First-principles data

We ran optB88-vdW//r2SCAN+rVV10 on the reaction [C4H9S]* + LaCp3 → C5H5* + [C4H9S]La(C5H5)2* (LaCp3 = tris(cyclopentadienyl)lanthanum) at a full inhibitor layer of butanethiol (bound by BuSH + OH* → C4H9S* + H2O; 3.3 per nm²) on amorphous HfO2 with 6.7 OH per nm² (1.19 nm² cell) (remark: not checked against measurements; one patch of a glass that a learned potential made) and found that its reaction energy to the fully separated products, referenced to the separated reactants is 1.78 eV.